Computed values

At the DFT (r2SCAN) level, the AlKS₂(001) surface (C2/c, monoclinic) (10.1 Å thick film) shows a conduction band minimum below the vacuum level of 2.2 eV.
According to DFT (r2SCAN), the (010) surface of NaC (Immm) (10.8 Å film) has an IP of 5.4 eV.